Computed values

With r2SCAN+rVV10, we obtain for amorphous indium gallium tin oxide (Ga/(In+Ga+Sn) = 0.3, Sn/(In+Ga+Sn) = 0.12) (remark: a learned potential made the glass) a constant-volume specific heat (harmonic approximation, 500 K) of 0.455 J g⁻¹ K⁻¹ and a constant-volume specific heat (harmonic approximation, 600 K) of 0.468 J g⁻¹ K⁻¹. With r2SCAN+rVV10, we obtain for amorphous As5S85Se10 (remark: a learned potential made the glass) a constant-volume specific heat (harmonic approximation, 100 K) of 0.347 J g⁻¹ K⁻¹, a constant-volume specific heat (harmonic approximation, 150 K) of 0.440 J g⁻¹ K⁻¹, a constant-volume specific heat (harmonic approximation, 200 K) of 0.501 J g⁻¹ K⁻¹, a constant-volume specific heat (harmonic approximation, 250 K) of 0.541 J g⁻¹ K⁻¹, a constant-volume specific heat (harmonic approximation, 300 K) of 0.566 J g⁻¹ K⁻¹ and a constant-volume specific heat (harmonic approximation, 400 K) of 0.596 J g⁻¹ K⁻¹.